Simulation summary

Cs3Cu2I5 [Pnma] by DFT-r2SCAN → atomisation energy per atom 2.79 eV per atom
orthorhombic ruthenium sesquisilicide, r2SCAN-optimized structure by diffusion Monte Carlo → atomisation energy per atom 5.84 eV per atom
rutile-type iron(II) fluoride by DFT-r2SCAN → atomisation energy per atom 4.51 eV per atom; vs measured: cohesive energy = 4.29 eV per atom (heats of formation)
foordite tin niobate by DFT-r2SCAN → atomisation energy per atom 6.27 eV per atom
α-cadmium sulfate, r2SCAN-optimized structure by diffusion Monte Carlo → atomisation energy per atom 3.99 eV per atom
α′-NaV2O5 by DFT-r2SCAN → atomisation energy per atom 5.65 eV per atom
Rb2In2(Te4O10)(TeO3)2 [P-1] by DFT-r2SCAN → atomisation energy per atom 3.90 eV per atom
clausthalite (lead selenide), after r2SCAN+rVV10 structural relaxation by AFQMC → atomisation energy per atom 3.56 eV per atom; vs measured: cohesive energy = 523 kJ/mol (heats of formation)